crystal	symmetry	case	theory	remark	result
trigonal K2 O3 Se1	No. 164	-	evGW0@PBEsol	-	calculated bandgap 7.20 eV
cubic Ba2 O6 Sn1 Zr1	No. 225	under an applied pressure of 4.5 GPa	PET-MAD-S 1.6 (machine-learned potential)	-	volume per atom 14.1 Å³ per atom
tetragonal Cu2 Fe1 I4	No. 121	-	HSE06	-	net magnetic moment μ 0.00 μB/atom
tetragonal Ba1 In3 Mg1	No. 119	-0.5% equibiaxial strain in (001)	r2SCAN	without LO-TO splitting	highest Γ-point phonon frequency 194 cm⁻¹
Nb3Ru2Mo2	R-3m	-	HSE06	-	heat of formation -0.03 eV/atom
tetragonal C1 Ge2 Sn3	No. 119	-	MACE-MPA-0 (machine-learned potential)	-	volume per atom 24.3 Å³ per atom
tetragonal Pt2 Rh1 Ti3	No. 123	-	PBEsol	-	C$_{33}$ 341.0 GPa; C$_{44}$ 86.18 GPa; orientationally averaged unscreened plasma frequency 5.489 eV; ω$_{p}$ (basal plane) 5.251 eV; directionally averaged resistivity–mean free path product 6.635 10⁻¹⁶ Ω m²; basal-plane resistivity scaling figure of merit (ρ$_{0λ}$) 6.399 10⁻¹⁶ Ω m²
trigonal Hf3 S3 Se2 Te1	No. 156	+0.75% equibiaxial strain in (0001)	LDA	-	volume per atom 22.8 Å³ per atom